[HSE] RuIr3 (110) (P4/mmm), 3.8 Å film: calculated band gap = 0.00 eV
[HSE] BaMg2AuAg (100) (I4mm), 8.9 Å film: calculated band gap = 0.00 eV
[HSEsol] Rb2PdI6 (Fm-3m): calculated band gap = 0.50 eV
[GGA-PBEsol] PbSnS2, (10-10) surface slab, about 8 Å thick ({211} on the underlying cubic axes), with Sr for the outermost Pb: calculated band gap = 0.55 eV
[GGA-PBEsol] Ta2WGe6 (001) (C222), 6.7 Å film: calculated band gap = 0.00 eV
[MGGAC] Al5InN5As (Cm): calculated band gap = 2.75 eV
[r2SCAN+D3(BJ)] Y4RuCu2Zn (R-3m), (11-20) surface, 9.7 Å film: calculated band gap = 0.00 eV
[HISS+SOC] RuSeTe (100) (P21/c), 12.3 Å film: calculated band gap = 1.87 eV
[HSE] Ni4Cu (I4/m), (110) surface, 11.7 Å film: calculated band gap = 0.00 eV
[GGA-PBEsol] RbFeO6I (11-20) (P312), 10.1 Å film: calculated band gap = 0.32 eV
[HSE] copper indium sulfide (010) (Pna21), 3.9 Å film: calculated band gap = 2.29 eV; vs experimental value: bulk CuInS2 (chalcopyrite): band gap 1.5 eV (direct, rounded value)
[HSE] Ag3Cu2Al3 (11-20) (P3m1), 5.7 Å film: calculated band gap = 0.00 eV
[PBEsol+DMFT] Cu4MnSe4 (I-42m), (001) surface, 11.1 Å film: calculated band gap = 0.00 eV
[BEEF-vdW] RhPt3 (R-3m): calculated band gap = 0.00 eV
[GGA-PBEsol] Ni3Cu (100) (Imm2), 3.7 Å film: calculated band gap = 0.00 eV
[optPBE-vdW] rubidium nickel tribromide (P63/mmc) (remark: not the ground state): calculated band gap = 0.74 eV
[HSE] PtAu3, (110) surface slab, about 8 Å thick ({100} on the underlying cubic axes): calculated band gap = 0.00 eV
[SOGGA] Rb2NiS2, (010) surface slab, about 11 Å thick (on the ordered crystal's own axes), with O for the outermost S (remark: doubtful: the gap is so narrow that the bands may be crossed or inverted): calculated band gap = 0.11 eV
[r²SCAN] MgHf2Ir3 (P4/mmm): calculated band gap = 0.00 eV
[HISS] Sr2CaI6 (C2/m), 2D slab, 1 layer: calculated band gap = 5.63 eV
[r²SCAN] TiNiSi-type TiPtGe (010), 5.8 Å film: calculated band gap = 0.00 eV
[GGA-PBEsol] LaRh2P2 (I4/mmm): calculated band gap = 0.00 eV
[HSE] ordered Si0.5Ge0.25Sn0.25 (100) (P2/m), 20.0 Å film, hydrogen-capped: calculated band gap = 0.61 eV
[HSE] NbPd (100) (C2/m), 13.6 Å film: calculated band gap = 0.00 eV
[r2SCAN+D3(BJ)] Sc2InAlN4 (P4mm), (110) surface, 8.9 Å film: calculated band gap = 1.34 eV
[HSE] TaNb4Fe (C2/m): calculated band gap = 0.00 eV
[HSEsol] perovskite bismuth indate (100) (Pna21), 11.9 Å film: calculated band gap = 3.62 eV
[HSE] AgAl5 (10-10) (P-3m1), 7.4 Å film: calculated band gap = 0.00 eV
[DD-r2SCANH] ZnCdSiF8 (Cm): calculated band gap = 9.36 eV
[HISS+SOC] aluminum antimonide (100) (P42/mnm), 11.2 Å film: calculated band gap = 0.71 eV; vs experimental value: bulk AlSb (sphalerite, F-43m): band gap 1.58 eV (300 K, indirect)
[HISS] CoAl5 (P-3m1): calculated band gap = 0.00 eV
[GGA-PBEsol] Ti6Co7 (10-11) (R-3m), 4.0 Å film: calculated band gap = 0.00 eV